When La6CTe5 in C2/m is calculated with r2SCAN+rVV10, the shortest La–C bond length is 2.75 angstrom and the shortest La–Te bond length is 3.19 angstrom.
We ran r2SCAN+rVV10 on tetragonal Tl5Te2Br in I4/mcm, #140 and found that its bulk elastic modulus is 26 GPa.